First-principles data

The K_{i}^× defect in KHBrI [Pm] (48-site supercell) was studied in DFT-LDA (remark: doubtful), where its total magnetic moment per cell equals 0.000 Bohr magnetons and its largest local spin magnetic moment μ_spin equals 0.000 Bohr magnetons.
The v_{Al}^× defect in AlBrI2 [Cm] (36-site supercell) was studied in optPBE-vdW (remark: doubtful), where its total magnetic moment per cell equals 0.217 Bohr magnetons and its largest local spin magnetic moment μ_spin equals 0.030 Bohr magnetons.